Calculated properties

## InGaZnO₄ (IGZO) [P2/m], substitutional Tc impurity at the Ga site, Ga and Zn ordered in rows, charge +1, spin 3/2, about Cs symmetry, nucleus: In with 6 O at 2.15 to 2.32 Å, 3.72 Å from the atom with the most spin
HSE06 results
remark: the isotropic part lacks core polarization
isotropic ¹¹⁵In hyperfine coupling a: 11.6 MHz
axial ¹¹⁵In hyperfine coupling b (A∥ = a + 2b): 1.20 MHz